Computed values

Q: What does PBEsol give for VSiC2 (P3m1) (biaxially strained by +0.8% in the (0001) plane)?
A: The length of lattice vector a is 3.132 Å, the lattice constant c is 10.28 Å, the crystal density is 3.920 g cm⁻³, the ⟨dNN⟩ is 1.902 Å, the distance from vanadium to the closest atom in its first coordination shell is 1.919 Å and the maximum first-shell V–neighbour separation r_max is 2.002 Å.

Task: estimate the PBEsol result for TaWC2 (P4/mmm) (biaxially strained by -1.2% in the (001) plane) (remark: without LO-TO splitting).
Answer: ω_max(Γ) 633 cm^-1

Task: estimate the TPSS result for vacancy-ordered double perovskite cesium hexaiodostannate(IV) (uniaxially strained by -2.25% along [111]).
Answer: electron effective mass m* 0.27 m_0

Q: What does PBEsol give for YGa3O6 (R3) (biaxially strained by -3% in the (0001) plane) (remark: doubtful: it includes the strain energy of another functional's geometry)?
A: The strain energy Es is 8.259 meV per atom.